DFT results

wurtzite Zn$_{0.67}$Mg$_{0.33}$O(0001) capacitor with short-circuited W(110) electrodes, 8 cation planes thick, ordered alloy with zigzag chains of the rarer cation, bcc W strained to fit the film, single domain, planes counted from the interface that the polarization points away from | r2SCAN+rVV10 (remark: not checked against measurements; the electrode is strained by up to 5.7%; an interface reacted) | DOS at the Fermi level in cation layer 7: 0.0060 per eV per cation | DOS at the Fermi level in cation layer 8: 0.052 per eV per cation
Si (silicon), oxygen in an interstitial position complexed with indium at a substitutional site, spin magnetic moments of 1 and 0 μB in charge states 0 and -1, respectively | HSE (remark: the pair isn't bound at some charges; such values missed their lab check) | lattice relaxation energy in charge state -1, starting from the relaxed structure of charge state 0: 0.36 eV
a bilayer of GaSe-type GaInS2 (S-Ga-In-S from the bottom) on SnSe2 sliding from AbC AccA to AbC BaaB stacking, sites lettered from the bottom, anions in capitals, strained to a common lattice | optB86b-vdW (remark: not checked against measurements; sensitive to the choice of valence shells) | interlayer binding energy (in AbC AccA stacking): 18.99 meV/Å² | ΔE$_s$ per unit cell, starting from AbC AccA stacking: 14.98 meV per unit cell | activation energy for interlayer sliding per unit area from AbC AccA stacking: 1.214 meV Å⁻² | sliding barrier height leaving AbC BaaB stacking: 14.81 meV per unit cell | peak sliding shear stress from AbC AccA stacking: 263 MPa
borosilicate glass with four B to 15 Si (modelled as Si30B8O72), one N2 molecule | transition-state theory on r2SCAN on r2SCAN+rVV10 geometries (remark: not checked against measurements; the glass is a bond-switching model; may hold only below about 10^5 Pa; uncertain by an order of magnitude or more; a real film may be far more permeable) | lg P at 25 °C (permeability P in mol/(m·s·Pa), dilute permeant, median over 5 cells): -31.7
SiN:H (Si-rich, amorphous, H content 13 at.%, model Si$_{52}$N$_{56}$H$_{16}$), one triplet O2 molecule, at rest in the deepest energy well of a single cell, centered 2.04 Å from the closest atom of the undisturbed matrix, with a closest contact of 2.13 Å between O and H | r2SCAN+rVV10 (remark: the glass is a bond-switching model; the search can miss sites where the gas takes an electron or reacts) | net molecular charge (Bader): -0.08 e | ratio of the molecule's spin magnetic moment to its gas-phase value: 0.97 | length of the intramolecular bond (r$_{intra}$): 1.228 Å | maximum displacement magnitude among the glass matrix atoms: 0.48 Å | distortion energy of the glass matrix: 0.09 eV
(10$\bar{1}$0) surface of AlN with one OH group on each outermost aluminum atom and one hydrogen atom on each outermost nitrogen atom, reaction O-H* + ZnEt2 → O-ZnEt* + C2H6 (first ligand exchange), computational cell spanning 0.93 nm^2 | transition-state theory on rev-vdW-DF2//r2SCAN+rVV10 (remark: r2SCAN+rVV10 missed its lab check on barriers) | log10 k for the surface reaction of the adsorbed reactant (k in s⁻¹, 100 °C): 5.6 | log10 k for the surface reaction of the adsorbed reactant (k in s⁻¹, 200 °C): 7.2 | log10 k for the surface reaction of the adsorbed reactant (k in s⁻¹, 300 °C): 8.3 | log10 k for the surface reaction of the adsorbed reactant (k in s⁻¹, 400 °C): 9.1
amorphous In-Ga oxide (In:Ga = 1:2), O atom (bonded to 3 Ga; 3.24 Å from the defect) at an O vacancy with one H 3.6 Å away (charge -1; as H on metal; the missing O was bonded to 1 In and 2 Ga; the metals nearest to the vacant site are In at 1.5 Å, Ga at 1.7 Å, In at 2.5 Å, Ga at 3.0 Å and Ga at 3.3 Å) | HSE06 on r2SCAN geometries (remark: such values missed their lab check; a learned potential made the glass; metals trap two of the electrons, and in HSE06 such forms are almost never as stable as charge +1) | NQCC C_Q for ¹⁷O: 6.36 MHz
previously adsorbate-free (110) face of rutile-structure SnO$_2$ in which 2 fluorine atoms take the place of each of 7.0 oxygen atoms per nm², removal of one surface atom as SnF4(g), in-plane supercell area: 1.29 nm2 | rev-vdW-DF2//r2SCAN+rVV10 (remark: not checked against measurements; a rebuilt layer, which a real surface needn't reach; an upper bound; sensitive to the slab's thickness) | removal energy of the most easily removed site found, with surface species providing any ligands: 1.74 eV
amorphous Ga-Zn oxide (Ga:Zn = 1:2), O atom (bonded to 2 Ga and 1 Zn; 2.77 Å from the defect) at an O vacancy holding one H (charge +1; as H on metal; the missing O was bonded to 3 Ga; nearest metals Ga at 1.8 Å, Ga at 1.9 Å, Ga at 2.5 Å, Zn at 3.4 Å and Zn at 3.6 Å) | LAK on r2SCAN geometries (remark: such values missed their lab check; a learned potential made the glass; includes a lasting rearrangement of the glass) | NQCC C_Q for ¹⁷O: 4.88 MHz
gas-phase ligand exchange Ir(Me-amd)(CO)2 + AlH3 → IrH(CO)2 + AlH2(Me-amd), Me-amd: N,N'-dimethylacetamidinate | ωB97X-D3(BJ) | Δ$_r$S(298 K, 1 bar): 29.6 J/(mol K) | ZPE contribution to the enthalpy of reaction: 6.2 kJ/mol
HfO$_2$ (hafnium oxide) (#29), substitutional indium on the hafnium site, charge -2, spin 1/2, about C1 symmetry, nucleus: O with 3 Hf at 2.10 to 2.17 Å and 1 In at 2.26 Å, 2.26 Å from the atom with the most spin | PBEsol on HSE06 geometries (remark: this charge is never the stable one; the electron may be partly the host's own) | ¹⁷O isotropic hyperfine coupling constant: -76.7 MHz | electron–nuclear dipolar coupling constant T for ¹⁷O (A∥ = A$_{iso}$ + 2T): -5.22 MHz | ¹⁷O quadrupolar coupling constant C$_Q$: -0.80 MHz | ∫(ρ↑ − ρ↓) dV over the atom's Voronoi cell: 0.054 electrons
(0001) surface of LaF$_3$, ligand transfer F* + SnCl4 → Cl* + SnFCl3, which hands Cl to a top La atom (originally bonded to 9 F), in-plane supercell area: 1.33 nm2 | r2SCAN+rVV10 | zero-point energy correction to the activation barrier, relative to the adsorbed state: 0.00 eV | difference in zero-point vibrational energy between the transition state and the separated reactants: 0.03 eV | ΔZPE of adsorption before reaction: 0.03 eV | reaction ZPE change, ΔZPE_rxn (separated products minus separated reactants): 0.00 eV